According to PBEsol, ordered Al<sub>0.5</sub>Ga<sub>0.5</sub>P<sub>0.5</sub>As<sub>0.25</sub>Sb<sub>0.25</sub> in Cm (4 + 4 superlattice) has a CBM effective mass of 0.13 m_0.
At the PBEsol level, SnSi<sub>2</sub>CGe<sub>2</sub> in Imm2 shows a theoretical band gap of 0.0 eV.
At the MS2 level, BaSrCuO<sub>2</sub>Br in R3m (1 + 1 superlattice) shows a theoretical band gap of 2.7 eV.
According to PBEsol, 2H-CuScO<sub>2</sub> in P6<sub>3</sub>/mmc has a CBM effective mass of 0.99 m_0.